With HSE06 ΔSCF, we obtain for an O atom (bonded to 1 H at 0.97 Å, 1 Si at 1.76 Å and 1 Hf at 2.22 Å; bonded to the added H; 0.8 Å into the amorphous HfO2 from the interface) at an O vacancy with added H (charge +3; 0.5 Å into the amorphous HfO2 from the interface) in a stack of HfO2/Si(001) (remark: atoms' shifts narrowly missed their lab check; one small model of the interface; includes a wider rearrangement of the stack; atoms move off their sites; the passivant doesn't stay bonded at the defect) a ΔBE (O 1s, same atom, with defect minus without) of 4.02 eV.
Calculations on an O atom (bonded to H and O, and to In of the surface) of intact adsorbed H2O2 on bare InP(110) (coverage 0.68 per nm²) with HSE06 ΔSCF on r2SCAN+rVV10 geometries (remark: not checked against measurements; at best metastable, as a reacted form is lower; less sure, as electrons probably drifted into a level that the hole pulls down) yield an O 1s core-level shift (CLS) referenced to the O with H and O as bonded neighbors in isolated gas-phase H2O2 of -2.05 eV.
Calculations on a surface O atom (bonded to H and La, and to Hf of the adsorbate; donating an H bond to O; 0.2 Å above the adsorbate-free surface's top heavy atom) beside the adsorbed product of the step O-Hf(C5H5)(NMe2)2* + H2O → O-Hf(C5H5)(NMe2)(OH)* + HNMe2 (earlier: HfCp(NMe2)3 binds at O-H and loses NMe2 as HNMe2) on hydroxylated hexagonal La2O3(0001) (10.0 OH/nm²) (adsorbate coverage of 0.83 per nm²) with r2SCAN ΔSCF on r2SCAN+rVV10 geometries (remark: its lab check passed, but had no case like this; one of several forms of this termination; the surface is metastable, as it has a lower form; the substrate's O line converged slowly; the product may have lower forms; a little less sure, as it converged slowly) yield a ΔBE(O 1s) vs. the substrate peak of 2.40 eV and a final-state relaxation term in BE(O 1s) − BE(substrate O 1s) of 1.16 eV.
With HSE06 ΔSCF on r2SCAN geometries, we obtain for an O atom (neighbours Ga at 1.83 Å (which has 4 O), Zn at 2.00 Å (5 O), In at 2.38 Å (6 O), In at 2.38 Å (5 O); 2.33 Å from the defect) at an O vacancy (charge +2; the missing O was bonded to 1 In, 1 Ga and 2 Zn; nearest metals Ga at 2.3 Å, Zn at 2.3 Å, Zn at 2.5 Å, In at 2.6 Å and Zn at 3.1 Å) in amorphous In-Ga-Zn oxide (In:Ga:Zn = 3:2:1) (remark: not checked against measurements; a learned potential made the glass; without the cell's charged background, about 0.2 eV higher per unit of positive charge) a core-electron binding energy shift ΔCEBE of O 1s from the O mean in the defect-free film of 0.45 eV.